DFT results

crystal, symmetry, system, functional, remark, result
CrWTiHf2N5, "Imm2, orthorhombic", -, r2SCAN, doubtful, density 11.34 g/cm³; mean distance to the nearest neighbour 2.139 Å; lattice constant a 3.106 Å; lattice constant b 4.372 Å; lattice constant c 15.34 Å; mean distance from Cr to its 6 nearest neighbours 2.127 Å
Co2Pd2Ni, R3m, "(11-20) surface, 6.5 Å film", HSE06, -, calculated band gap 0.0 eV
Sc2Pd2Ag, P4/mbm, "(100) surface, 14.7 Å film", SOGGA, doubtful, density of states within about 0.2 eV of the Fermi level 0.773 states/eV per atom
Heusler HfPd2Sn, Fm-3m, "(110) surface, 6.9 Å film", r2SCAN, -, work function 4.3 eV